Calculated properties

Compound & Space group & System & Theory & Remark & Result \\
\hline
Cd2AsI & I-42d & on the lattice of Cd2AsBr & PET-OMAD-S (machine-learned potential) & - & lowest zone-centre optic mode frequency (negative when imaginary) 12.51 1/cm \\
GeSn2SiO8 & Cmm2, #35 & - & DD-PBE0 & - & theoretical minimum direct band gap 3.969 eV \\
Zn4SnGeO8 & F-43m, #216 & - & r²SCAN & doubtful & harmonic average of the effective mass of holes over crystal directions 2.356 m_e \\
In2SSeTe & P21/m & - & SCAN & doubtful: it includes the strain energy of another functional's geometry & E_f -0.5 eV/atom \\
CrIr3 & Pm-3m, #221 & - & PBEsol+DMFT & - & theoretical band-gap energy 0.0 eV \\
ZnV2N4 & Fd-3m, #227 & - & PBEsol & without LO-TO splitting & maximum zone-center phonon frequency (no LO-TO splitting) 790 1/cm \\
AgPd & P3m1 & - & HSEsol+SOC & - & V/N 16 Å3/atom \\
SnSi3 & Imm2, #44 & ε = +1.6% along [001], all other strain components zero & HSE06 & - & avg. NN distance r_NN 2.428 Å; smallest first-neighbour distance of silicon 2.378 Å; longest Si–neighbour distance in the first coordination sphere 2.582 Å \\
KRbSiF2Cl4 & Cm, #8 & - & SevenNet-0 (machine-learned potential) & - & maximum phonon frequency at Γ (simulation cell) 931.5 1/cm; mixing energy relative to Rb2SiF2Cl4 and K2SiF2Cl4 in the C2/m structure 2.001 meV per atom \\
CaAuAs & P-6m2, #187 & uniaxial strain ∥ [1-100]: +1.5% & r²SCAN & without LO-TO splitting & maximum zone-center phonon frequency (no LO-TO splitting) 183 1/cm \\
Hg2Mn3S2Te3 & R3m, #160 & - & PBEsol & not the ground state & E_f -0.1 eV/atom \\
YSc2In3Te6 & C2/m, #12 & - & PBEsol & - & lowest zone-centre optic mode frequency (negative when imaginary) 47.71 1/cm \\